First-principles data

At the LAK on r2SCAN geometries level, an O atom (bonded to 1 Ga and 2 Zn at 1.76 to 1.97 Å) in amorphous InGaZnO4 with a low mass density of 5.53 g cm⁻³ (defect-free, quenched sample 7) (remark: such values missed their lab check; a learned potential made the glass; the sign means little, as η is near 1) shows a quadrupole coupling C_Q of ¹⁷O of 4.62 MHz.

According to r²SCAN, an O atom (bonded to 3 In and 1 Zn; 4.00 Å from the defect) at an O vacancy (charge +2; the missing O was bonded to 3 In; nearest metals In at 1.9 Å, In at 2.1 Å, In at 2.6 Å, Zn at 2.9 Å and Zn at 3.3 Å) in amorphous indium zinc oxide with an atomic In:Zn ratio of 1:1 (remark: such values missed their lab check; a learned potential made the glass) has a quadrupole coupling C_Q of ¹⁷O of -2.11 MHz and a field-gradient asymmetry η of 0.55.

According to LAK on r2SCAN geometries, an O atom (bonded to 2 In and 1 Ga; to 3 In and 1 Ga without the defect; 3.74 Å from the defect) at interstitial H (charge -1; as H on metal; nearest metals In at 1.8 Å, In at 2.7 Å, In at 2.7 Å, In at 3.1 Å and In at 3.1 Å) in amorphous multicomponent oxide with In, Ga and Zn cations in a mole ratio of 10:1:1 (remark: such values missed their lab check; a learned potential made the glass; usually not the lowest form at this charge) has a quadrupole coupling C_Q of ¹⁷O of 4.10 MHz.

At the LAK on r2SCAN geometries level, an O atom (neighbours Ga at 1.89 Å (which has 5 O), In at 2.08 Å (6 O), In at 2.12 Å (6 O); 2.73 Å from the defect) at interstitial H (charge -1; as H on metal; nearest metals In at 1.7 Å, In at 2.4 Å, In at 3.1 Å, Zn at 3.3 Å and Zn at 3.6 Å) in amorphous multicomponent oxide with In, Ga and Zn cations in a mole ratio of 4:2:3 (remark: such values missed their lab check; a learned potential made the glass; usually not the lowest form at this charge) shows a quadrupole coupling C_Q of ¹⁷O of 3.14 MHz and a field-gradient asymmetry η of 0.74.